Calculated properties

crystal & space group & case & method & remark & result \\
\hline
F adatom on Rh(111) precovered with 9.9 F atoms per nm² & - & 1.01 nm² cell & r²SCAN+rVV10//rev-vdW-DF2 & the same calculation in rev-vdW-DF2 missed its lab check on clean surfaces; the slab's lower magnetic state isn't used & adsorption energy, with more negative values meaning stronger binding -3.00 eV; E$_{ads}$ − E$_{ads}$(clean surface), positive if weaker 0.75 eV \\
single indium atom supported on bare m-ZrO$_2$($\bar{1}$11) & - & - & HSE06+D3(BJ)//r²SCAN+rVV10 & the same calculation in r2SCAN+rVV10 missed its lab check on metal adatoms & E$_{ad}$, free-atom reference (negative for exothermic adsorption) -1.489 eV \\
a shorted capacitor of wurtzite Al0.67Sc0.33N (0001) between Mo(110) electrodes & - & 8 cation planes thick, ordered alloy with zigzag chains of the rarer cation, bcc Mo strained to fit the film, single domain, with 1/3 F added for each outermost cation at its top interface, polarized toward the top interface & PBEsol on r²SCAN+rVV10 geometries & the same calculation in HSE06 missed its lab check & n-type Schottky barrier with polarisation pointing away from the interface 0.78 eV; Schottky barrier for electrons Φ$_{Bn}$ (P toward the contact) 1.11 eV; φ$_{Bp}$ at the interface where P points from the electrode into the film 2.06 eV; Schottky barrier for holes Φ$_{Bp}$ (P toward the contact) 1.73 eV \\
aqueous Si–O hydrolysis (cluster: Si(OH)$_3$-OSi(OSiH$_3$)$_3$, model for: SiO$_2$, reagent: H2O, assisting species: H$_3$PO$_4$) & - & 3 further explicit waters, etchant at 1 mol/L, associative path & PBE0-D3(BJ)/SMD//B3LYP-D4 & this method missed its lab check & free energy of the pre-reaction complex with respect to the isolated reactants at 25 °C 5.9 kJ mol⁻¹; ΔG‡(TS1) vs. separated reactants (Si–O formation, 25 °C) 65.6 kJ mol⁻¹; free energy of the adduct intermediate relative to the isolated reactants at 25 °C 53.5 kJ mol⁻¹; G(TS2) − ΣG(isolated reactants) for Si–O bond breaking with 2 H transfers at 25 °C 64.0 kJ mol⁻¹; free energy of the product complex with respect to the isolated reactants at 25 °C 23.2 kJ mol⁻¹ \\
amorphous InGaZnO$_4$ with 6.9 OH/nm² & - & reaction O-H* + Ta(NMe2)5 → O-Ta(NMe2)4* + HNMe2 (first ligand exchange), 1.16 nm² cell & RPBE//r²SCAN+rVV10 & not checked against measurements; one patch of a glass that a learned potential made & adsorption energy of the reactant before it reacts (negative values mean binding) 1.09 eV \\
4H-SiC & P6$_3$mc & phosphorus–vacancy defect pair ($\mathrm{P_{Si}}$–$\mathrm{Vac_{Si}}$), 4H polytype, charge -2, C1 but nearly Cs symmetry, further mode above the host's phonon bands: the 2nd highest of 2, largest on a C with 3 Si as neighbours & r²SCAN & - & wave number within the harmonic approximation 986 cm^-1 \\
rocksalt MgO with 4 Mg replaced by Cd in a supercell of 16 formula units & - & one quasi-random cell, stress-free, space group P1, pseudocubic axes a ≤ b ≤ c & PBEsol on r²SCAN+rVV10 geometries & not checked against measurements & mean Z*$_{aa}$(O) -2.10 e; average Born dynamical charge of O along b -2.10 e; site-averaged BEC of O along c -2.10 e \\
Ga-Zn-O in the amorphous phase (Ga:Zn at. ratio 5:1) & - & O atom (bonded to 3 Ga; 3.76 Å from the defect) at interstitial H (charge +1; as a hydroxyl; nearest metals Ga at 2.5 Å, Ga at 2.6 Å, Ga at 3.1 Å, Ga at 3.4 Å and Ga at 3.5 Å) & r²SCAN & not checked against measurements; a learned potential made the glass; without the cell's charged background, about 0.2 eV higher per unit of positive charge; with the core hole its sign may differ & initial-state ΔBE(O 1s) vs. the O mean in the defect-free film 0.07 eV; defect-induced initial-state shift in the O 1s binding energy of the same atom 0.27 eV \\
Si vacancy defect near the (001) Si/HfO$_2$ interface & - & 3.0 Å into the Si from interface 2, the lower (001) face of Si against HfO2, at a site bonded to 4 Si & HISS & one site in one model; a broken-symmetry spin state; the same calculation in HSE06 missed its lab check & (0/-1) charge transition level above the Si VBM 1.09 eV \\
Ga-Zn-O in the amorphous phase (Ga:Zn at. ratio 2:1) & - & Ga atom (bonded to 4 O; 3.88 Å from the defect) at an O vacancy holding two H (charge +2; as one H on metal and a hydroxyl; the missing O was bonded to 2 Ga and 1 Zn; nearest metals Zn at 1.7 Å, Ga at 1.8 Å, Ga at 3.1 Å, Ga at 3.3 Å and Ga at 3.3 Å) & r²SCAN & not checked against measurements; a learned potential made the glass; includes a lasting rearrangement of the glass; without the cell's charged background, about 0.2 eV higher per unit of positive charge; with the core hole its sign may differ & initial-state ΔBE(Ga 1s) vs. the Ga mean in the defect-free film 0.34 eV; defect-induced initial-state shift in the Ga 1s binding energy of the same atom 0.40 eV \\
fluorite CaF$_2$ & - & rhodium substitutional on calcium ($\mathrm{Rh_{Ca}}$) & DD-RSH-CAM & less sure for a partly filled d or f shell; a charge may not be stable; an unsure finite-size correction; the host's gap may be too wide & trap level E$_t$ − E$_v$ (4−/5−) 13.22 eV; trap depth E$_c$ − E$_t$ (4−/5−) 0.12 eV \\
amorphous In-Zn oxide (In:Zn = 1:2) & - & O atom (bonded to 3 In and 1 Zn; 3.41 Å from the defect) at an O vacancy (charge 0; the missing O was bonded to 4 Zn; nearest metals Zn at 1.6 Å, Zn at 1.7 Å, Zn at 1.8 Å, Zn at 2.4 Å and Zn at 3.4 Å) & r²SCAN & not checked against measurements; a learned potential made the glass; with the core hole its sign may differ & initial-state ΔBE(O 1s) vs. the O mean in the defect-free film 0.21 eV; defect-induced initial-state shift in the O 1s binding energy of the same atom -0.10 eV \\
tetragonal Al$_2$Cu & I4/mcm & bismuth substitutional on copper ($\mathrm{Bi_{Cu}}$), rich limits set by the pure elements or spontaneous vacancies, ignoring other compounds & optB86b-vdW on r²SCAN geometries & not checked against measurements & Bi impurity formation energy in the Cu-rich limit, referenced to bulk Bi 3.05 eV; Bi impurity formation energy in the Al-rich limit, referenced to bulk Bi 2.57 eV \\
a shorted capacitor of polar (Pca21) Hf0.5Zr0.5O2 (001) between RuAl(110) electrodes & - & 8 cation planes thick, ordered alloy, CsCl-type RuAl strained to fit the film, abrupt single-domain model, polarization counted from cubic fluorite, with 1/2 H added for each outermost cation at its top interface, polarized toward the top interface & PBEsol with a finer k-mesh on r²SCAN+rVV10 geometries & not checked against measurements; includes any change in the interface's reconstruction & energy of hydrogenating the interface from its stoichiometric state, referenced to H$_2$ at 0 K, uncorrected -0.66 eV per H added \\
m-HfO$_2$ & - & lanthanum–lithium defect pair ($\mathrm{La_{Hf}}$–$\mathrm{Li_{i}}$), charge +1, spin 1/2, about C1 symmetry, nucleus: O with 1 O at 2.13 Å and 4 Hf at 2.18 to 2.73 Å, with the most spin & DD-PBE0 on HSE06 geometries & - & isotropic ¹⁷O hyperfine constant A$_{iso}$ -67.2 MHz; ¹⁷O anisotropic hfi parameter (A∥ − a)/2 -94.2 MHz; e²qQ/h for ¹⁷O -9.08 MHz; Voronoi spin population of the atom 0.579 electrons \\
the gas-phase ligand exchange SiHCl3 + SiF4 → SiCl3F + SiHF3 & - & - & transition-state theory with Eckart tunneling on ωB97M-V//ωB97X-D3(BJ) & not checked against measurements & log10 of the high-pressure-limit rate constant (cm³ molecule⁻¹ s⁻¹) at 100 °C -40.6; log10 of the high-pressure-limit rate constant (cm³ molecule⁻¹ s⁻¹) at 200 °C -35.1; log10 of the high-pressure-limit rate constant (cm³ molecule⁻¹ s⁻¹) at 300 °C -31.4; log10 of the high-pressure-limit rate constant (cm³ molecule⁻¹ s⁻¹) at 400 °C -28.8 \\
CH3CHOH adsorbed on Ru(0001) precovered with 5.9 CH3 per nm² & - & 1.02 nm² cell & RPBE//rev-vdW-DF2 & the same calculation in rev-vdW-DF2 missed its lab check on clean surfaces & formation energy w.r.t. CH$_4$(g) + H$_2$O(g) + H$_2$(g) 3.03 eV; E$_{ads}$ − E$_{ads}$(clean surface), positive if weaker 0.56 eV \\
a 2-atom Nb cluster on bare MgO(100) & - & lowest form found, unreacted with the surface & HSE06+D3(BJ)//r²SCAN+rVV10 & the same calculation in r2SCAN+rVV10 missed its lab check & cluster binding energy per atom vs. separated adatoms on the surface (positive = bound) 1.51 eV; energy to remove one atom from the cluster as an isolated adatom 3.02 eV; E$_b$ = (E$_{slab}$ + n E$_{atom}$ − E$_{cluster}$/slab)/n 3.33 eV \\
amorphous Si$_{40}$O$_{70}$ cell representing SiOₓ at x = 1.75 & - & reaction Si-Si + HBr → Si-Br + H-Si of one molecule with one Si-Si bond, at one 2.32 Å bond picked as typical, with the attacked Si bonded to 3 O and 1 Si, and the leaving Si to 2 O and 2 Si at angles of 106°, 106° and 117° to the bond & r²SCAN+rVV10 & not checked against measurements; the glass is a bond-switching model & energy of the pre-reaction complex relative to the gas-phase molecule and the bare glass 1.74 eV \\
cleavage of the ring–SiH bond in cyclo[C(CH$_3$)(SiH)CHCHCHCH]*, giving (MeCp)* and SiH*, on the (210) face of HfSi terminated by Si (axes b < c < a) & - & - & harmonic transition-state theory on optB88-vdW//rev-vdW-DF2 & the same calculation in rev-vdW-DF2 missed its lab check on barriers & decadic logarithm of the forward rate coefficient in s⁻¹ at 200 °C 7.8; decadic logarithm of the forward rate coefficient in s⁻¹ at 300 °C 8.8; decadic logarithm of the forward rate coefficient in s⁻¹ at 400 °C 9.4; 300 °C reverse rate constant per site at unit coverages, log10(k/s⁻¹) 3.6 \\
interstitial Ti atom in organosilicate glass (SiCOH) with a single methyl group per Si & - & charge 0, mean over cells' lowest sites & r²SCAN & not checked against measurements; the glass is a bond-switching model & solution energy with respect to elemental bulk Ti 1.79 eV; dissolution energy with respect to a free Ti atom -2.86 eV \\
gas-phase oxidative addition Rh(EtCp) + H2S → RhH(EtCp)(SH) & - & - & collision theory for hard spheres 5 Å across & not checked against measurements; no saddle was found, and the real rate may be far lower; needs a change of spin, so may be far slower; may be far slower at low pressure & log10 of the upper limit to the high-pressure rate constant (cm³ molecule⁻¹ s⁻¹) for the singlet pathway at 100 °C -9.4; log10 of the upper limit to the high-pressure rate constant (cm³ molecule⁻¹ s⁻¹) for the singlet pathway at 200 °C -9.3; log10 of the upper limit to the high-pressure rate constant (cm³ molecule⁻¹ s⁻¹) for the singlet pathway at 300 °C -9.3; log10 of the upper limit to the high-pressure rate constant (cm³ molecule⁻¹ s⁻¹) for the singlet pathway at 400 °C -9.3 \\
reaction MoH2Cp2* → MoHCp2* + H* on Mo(110) precovered with 11.4 O per nm² & - & 1.75 nm² cell & RPBE//rev-vdW-DF2 & the layer has a lower arrangement that the search missed; the barrier may be far too high, as the path may not begin at the reactant's lowest pose; the layer rearranges into a higher form than its reference, and a lower one may exist; only an estimate, as no saddle converged & transition-state energy relative to the gas-phase reactant 1.14 eV; coverage-induced shift of the transition-state energy from its clean-surface value, both relative to the gas phase 3.33 eV \\
AlCl2I* on Al-terminated Ni2Al3(10-11) & - & - & RPBE//rev-vdW-DF2 & the same calculation in rev-vdW-DF2 missed its lab check on binding energies & adsorption free energy in the harmonic approximation at 200 °C and 10 Pa -0.57 eV; adsorption free energy in the harmonic approximation at 300 °C and 10 Pa -0.31 eV; adsorption free energy in the harmonic approximation at 400 °C and 10 Pa -0.05 eV \\
the aqueous oxidation of the In-Sb bond of InCl2(H2O)-SbH2 (a cluster model of InSb) by Br2 & - & 3 further explicit waters, etchant at 1 mol/L, multistep oxidation & LC-ωPBE-D3(BJ)/SMD//B3LYP-D4 & this method missed its lab check; the change with temperature is unreliable; rough, as its top isn't a saddle; the metal has fewer neighbors than in many solids, so may react far more easily than its film; the metal may hold too few waters; ωB97M-V's barriers on metals are below measured ones & log10 of the pseudo-first-order Eyring rate constant per bond in s⁻¹ at 80 °C and 1 mol/L etchant 8.8 \\
monoclinic Ga$_2$O$_3$ & - & zinc–vacancy defect pair ($\mathrm{Zn_{Ga}}$–$\mathrm{Vac_{O}}$), charge +1, on the O site with 3 Ga at 1.84 to 1.94 Å and the Ga site with 4 O at 1.84 to 1.87 Å & r²SCAN & such values missed their lab check & O 1s binding energy shift relative to defect-free bulk in the initial-state approximation (single atom 3.7 Å from the defect centre) 0.55 eV; O 1s binding energy shift relative to defect-free bulk in the initial-state approximation (single atom 3.8 Å from the defect centre) 0.57 eV; initial-state O 1s BE shift vs. pristine bulk (one atom at 3.9 Å from the defect center, lower-valued of 2 distinct environments there) 0.21 eV; O 1s BE shift vs. defect-free bulk in the initial-state approximation (single atom 3.9 Å from the defect centre, higher-valued of 2 environments at this distance) 0.31 eV; O 1s binding energy shift relative to defect-free bulk in the initial-state approximation (single atom 4.0 Å from the defect centre) 0.32 eV; initial-state O 1s core-level binding-energy shift relative to the perfect crystal, averaged over 2 atoms 4.9 Å from the defect center 0.57 eV \\
*Ir(CH$_2$CHCH$_2$)$_3$ → *Ir(CH$_2$CHCH$_2$)$_2$(CH$_2$CCH$_2$) + *H on CH$_2$CHCH$_2$*-precovered Ir(211), 2.2 CH$_2$CHCH$_2$* nm⁻² & - & 1.82 nm² cell & RPBE//rev-vdW-DF2 & - & transition-state energy relative to the gas-phase reactant 2.04 eV; coverage-induced shift of the transition-state energy from its clean-surface value, both relative to the gas phase 3.43 eV \\
V_Al near the interface of coherently strained Al$_{0.5}$Ga$_{0.5}$N on GaN(0001) & - & 1.0 Å into the Al0.5Ga0.5N from interface 2, the N face, (000-1), of GaN against Al0.5Ga0.5N, at a site bonded to 4 N & TASK & one site in one model; the defect moves or rebonds away from this site; not converged with the cell's size; the same calculation in HSE06 missed its lab check & effective correlation energy U_eff at charge state +3 1.04 eV \\
o-Hf$_{0.5}$Zr$_{0.5}$O$_2$ (Pca2₁, polar) & - & clamped to the polar phase's (101) plane at +1% biaxial strain, in its own lowest orientation, one quasi-random Hf16Zr16O64 cell & r²SCAN+rVV10 & not checked against measurements & shortest axis of the pseudocubic unit cell 5.053 Å; pseudocubic lattice parameter b$_{pc}$, with a$_{pc}$ ≤ b$_{pc}$ ≤ c$_{pc}$ 5.090 Å; length of the longest pseudocubic cell edge 5.272 Å \\
antipolar Pbca-Hf$_{0.5}$Zr$_{0.5}$O$_2$ with 3.12% O-site vacancies that are not charge-compensated & - & clamped to the polar phase's (001) plane at -2% biaxial strain, in its own lowest orientation, one quasi-random Hf16Zr16O62 cell & PBEsol & not checked against measurements & total energy relative to the ferroelectric orthorhombic (Pca2_1) film -41.8 meV per formula unit \\
gas-phase dissociative electron attachment e⁻ + SiMe2(OtBu) → SiMe(OtBu)⁻ + CH3 & - & - & CCSD(T)//ωB97X-D3(BJ) & not checked against measurements & reaction threshold energy from thermochemistry at 0 K 2.09 eV \\
gas-phase dissociation NiMe2(tmeda) → NiMe(tmeda) + CH3 & - & tmeda: tetramethylethylenediamine & ωB97M-V//ωB97X-D3(BJ) & not checked against measurements & D_0 1.91 eV \\